MnSe (manganese(II) selenide) (space group #119), ε_biax = +2% in the (110) plane, all other strains zero by HSE06 => net spin moment 0.0 μB/atom
LiTi3O6 (space group #164) by r2SCAN+rVV10 => net spin moment 0.1 μB/atom
Nb2AsP (space group #8), -1.6% [100] uniaxial strain by PBE => computed energy band gap 0.0 eV
CrMoC2 (space group #166), at 9 GPa by PBEsol => electronic density of states near the Fermi level (within about 0.2 eV) 0.525 states/eV per atom, mean carrier speed at the Fermi energy 3.718 10⁵ m/s, DOS spin polarization near E_F 29.91 %, max. atomic spin moment m_s 1.738 μB